Computed values

With PBEsol ΔSCF on r²SCAN+rVV10 geometries, we obtain for a surface Zn atom (bonded to 4 O, and to Cl of the adsorbate; 1.2 Å below the adsorbate-free surface's top heavy atom) beside reacted BCl3 (split into BCl (on O) and 2 × Cl (on Zn)) on hydroxylated wurtzite ZnO(0001) surface with 5.6 OH per nm² in bridge sites (surface coverage 0.92 nm⁻²) (remark: its lab check passed, but had no case like this; the slab has an unscreened polarization field; the slab's own field lowers the top's lines by roughly 0.2 eV against the substrate's; other products may be lower) a Zn 2p3/2 chemical shift referenced to the substrate's own Zn 2p3/2 line of 0.15 eV.